## reaction AlH3(N(CH3)3)* → AlH2(N(CH3)3)* + H* on Al-terminated θ-CuAl2(001) precovered with 1.1 hfac per nm², 1.83 nm² cell, hfac: hexafluoroacetylacetonate
rev-vdW-DF2 results
remark: this method missed its lab check on clean surfaces' barriers; the clean surface's cell may differ in width
transition-state destabilization relative to the clean surface, both energies referenced to the gas (positive = less stable): -0.45 eV

## ZrSi₂ (Cmcm), C49-type, c < a < b, uniaxial tensile stress along [001], other stress components zero
r2SCAN results
remark: this method missed its lab check; in r2SCAN an instability sets in before the peak
ideal tensile strength (first maximum of the true stress): 28.4 GPa
ratio of theoretical strength to Young's modulus (σth/E): 0.111

## GeH₂(SiH₃)-H cluster modelling SiGe, with its Ge-H bond oxidized by H₂O₂ + F⁻ in aqueous solution, one-step oxidation mechanism, with 3 additional explicit waters, etchant as a preformed complex at 1 M
ωB97M-V/SMD//B3LYP-D4 results
remark: this method missed its lab check; probably too high, as this functional overestimates saddles with a long O-O bond
electronic energy of the transition state relative to the separated reactants (Ge-O forms, H-O forms, Ge-H breaks, O-O breaks and H transfer): 135.7 kJ/mol

## gas-phase formation of RuCl₂F₃ and HF from RuClF₄ and HCl by protonolysis
ωB97M-V//ωB97X-D3(BJ) results
remark: this method missed its lab check on transition metals' reaction enthalpies
enthalpy change of the reaction at 298 K: -25.6 kJ/mol
Gibbs free energy of reaction at 100 °C and 1 bar: -29.1 kJ/mol
Gibbs free energy of reaction at 200 °C and 1 bar: -30.0 kJ/mol
Gibbs free energy of reaction at 300 °C and 1 bar: -31.0 kJ/mol
Gibbs free energy of reaction at 400 °C and 1 bar: -31.9 kJ/mol